Computed values

formula	symmetry	system	functional	remark	result
cubic AlB3N4	P-43m	neutral point defect V_Al, supercell of 64 atoms	PBEsol+SOC	-	net spin magnetic moment per cell 2.999 μB; highest spin moment of any atom 0.450 μB; maximum absolute m_orb over all atomic sites 0.000 μB
ilmenite-type magnesium metagermanate	-	point defect P_Mg, on 1 of 8 sublattice sites	LDA	-	net spin magnetic moment per cell 0.983 μB; highest spin moment of any atom 0.341 μB
L12 Pd3V	-	point defect Cd_Pd, on 1 of 24 sublattice sites	GGA-PBEsol	not the ground state; doubtful	net spin magnetic moment per cell 10.99 μB
double perovskite Ca2NiO6W	-	point defect N_O (site 3 of 3), on 1 of 24 sublattice sites	r2SCAN+rVV10	-	net spin magnetic moment per cell 7 μB; highest spin moment of any atom 1.668 μB
trigonal CdMg2O8Zn5	P3m1	neutral point defect V_Cd, supercell of 64 atoms	r²SCAN	doubtful: the moment doesn't fit the electron count, so bands are partly filled on this k-mesh	net spin magnetic moment per cell 1.74 μB; highest spin moment of any atom 0.772 μB
chalcopyrite MgSiAs2	I-42d	Rh substituting for Mg, 1 in 16	RS-DDH	-	net spin magnetic moment per cell 1 μB; highest spin moment of any atom 0.503 μB
monoclinic LaMgNaO6Te	P2_1/m	point defect Nb_Te, on 1 of 4 sublattice sites	SCAN	-	net spin magnetic moment per cell 1 μB; highest spin moment of any atom 0.174 μB
orthorhombic CdMg6O8Zn	Cmmm	point defect Cu_Mg (site 2 of 2), on 1 of 12 sublattice sites	PBEsol+U+SOC	-	net spin magnetic moment per cell 0.995 μB; highest spin moment of any atom 0.676 μB; maximum absolute m_orb over all atomic sites 0.003 μB